Computed values

According to harmonic transition-state theory on RPBE//rev-vdW-DF2, the reaction Ni(acac)2* → Ni(acac)* + acac* on Ni/Si-terminated NiSi(111) precovered with 7.8 Ni per nm² (1.54 nm² cell, acac: acetylacetonate) (remark: the surface itself rearranges; DFT didn't follow the whole path; may be too fast, as any rise to the separated fragments isn't counted) has a log10 of the forward rate constant in s⁻¹ (200 °C) of 8.9, a log10 of the forward rate constant in s⁻¹ (300 °C) of 9.7, a log10 of the forward rate constant in s⁻¹ (400 °C) of 10.3 and a log10 of the reaction probability per collision from the gas (300 °C) of -8.3. According to harmonic transition-state theory on r2SCAN+rVV10//rev-vdW-DF2, the elementary step CH<sub>3</sub>CH<sub>2</sub>OH(ad) → CH<sub>3</sub>CH<sub>2</sub>O(ad) + H(ad) on acac-modified Ir(111) (ligand density 3.1 nm⁻²) (1.61 nm² cell, acac: acetylacetonate) (remark: the same calculation in rev-vdW-DF2 missed its lab check on clean surfaces' barriers; the layer has a lower arrangement that the search missed; the layer rearranges into a lower form than its reference; the search may have missed a lower arrangement of the layer) has a log10 of the forward rate constant in s⁻¹ (200 °C) of 6.7, a log10 of the forward rate constant in s⁻¹ (300 °C) of 7.8 and a log10 of the forward rate constant in s⁻¹ (400 °C) of 8.7. At the harmonic transition-state theory on RPBE//rev-vdW-DF2 level, the reaction Al(acac)Cl* → Al(acac)* + Cl* on Al-terminated NiAl(100) (acac: acetylacetonate) (remark: an earlier saddle may be higher) shows a log10 of the forward rate constant in s⁻¹ (200 °C) of 4.1, a log10 of the forward rate constant in s⁻¹ (300 °C) of 5.7, a log10 of the forward rate constant in s⁻¹ (400 °C) of 6.8 and a log10 of the backward rate constant in s⁻¹ (300 °C, per site at unit coverages) of 9.9. According to harmonic transition-state theory on RPBE//rev-vdW-DF2, CH<sub>2</sub>CHC* dissociation to CHCHC* + H* at the (100) surface of rhodium has a log10 of the forward rate constant in s⁻¹ (200 °C) of 5.1, a log10 of the forward rate constant in s⁻¹ (300 °C) of 6.4, a log10 of the forward rate constant in s⁻¹ (400 °C) of 7.4 and a log10 of the backward rate constant in s⁻¹ (300 °C, per site at unit coverages) of 7.7.